Calculated properties

HSE06 on r²SCAN geometries run on amorphous 3:1:1 indium-gallium-zinc oxide, Zn atom (bonded to 5 O at 1.91 to 2.25 Å), defect-free quenched configuration #4 (remark: such values missed their lab check; a learned potential made the glass; the sign means little, as η is near 1) finished: ⁶⁷Zn quadrupole coupling C_Q (eQV_zz/h) = 18.1 MHz
ωB97M-V/SMD//B3LYP-D4 run on the aqueous cleavage of the Al-O bond of [Al(OH)3-OSi(OH)3]⁻ (a cluster model of a silicate of Al) by H2O2 (keeping its O-O bond), 3 further explicit waters, etchant at 1 mol/L, a path on which the metal first binds the new group (remark: this method missed its lab check; in ωB97M-V/SMD it lies below a neighboring minimum, so is no barrier from that side; includes the metal's uptake of water; the metal may hold too few waters; forms with a further bridge, which can be much lower, were left out) finished: Gibbs free energy of TS3 (Al-O bond cleavage) relative to the separated reactants at 25 °C = 52.1 kJ mol⁻¹
PBEsol ΔSCF on r²SCAN+rVV10 geometries run on gaseous pentacarbonyliron (Fe(CO)5), C atom (bonded to O and Fe; the lower in binding energy of 2 such; one of 3 alike), isolated gas-phase molecule finished: carbon 1s ionisation energy referred to the vacuum level and calibrated against one measured line = 293.79 eV, C 1s CLS relative to C coordinated to 4 H in an isolated CH4 molecule = 2.95 eV
r²SCAN ΔSCF on r²SCAN+rVV10 geometries run on TiN(111) with a mixed O/OH termination (O:OH = 2:1) filling all sites of the next N layer, surface Ti atom (bonded to 2 O and 3 N, and to O of the adsorbate; 1.1 Å below the adsorbate-free surface's top heavy atom; one of 2 alike) beside adsorbed atomic O, areal coverage of 1.08 per square nanometer (remark: its lab check passed, but had no case like this; an idealized termination; a bond of the surface opens) finished: binding energy offset of the titanium 2p3/2 photoemission peak from the substrate's own peak = 0.42 eV, Ti 2p3/2 BE shift from the substrate line (initial-state part only) = 0.52 eV, Ti 2p3/2 core-level shift from the substrate line (final-state part only) = -0.10 eV